an O vacancy plus N close to the interface between monoclinic-phase HfO2(001) and amorphous SiO2 (z = 0.6 Å into amorphous SiO2, with z = 0 at interface 1) was studied in DFT (r2SCAN) (remark: one site in one model; includes a wider rearrangement of the stack; its depth differs with its charge; not checked against measurements), where its binding energy (positive if bound) relative to a free N atom (charge +2 before and after) equals 1.43 eV.